DFT results

TaTe4 [P4/mcc] by r2SCAN, from the optical spectrum -> plasma frequency of the Drude term 2.42 eV
Ge2SiH [R-3m, #166] by DD-r2SCANH with spin-orbit coupling -> excess of the smallest direct bandgap over the fundamental bandgap at the DD-r2SCANH level 0.00 eV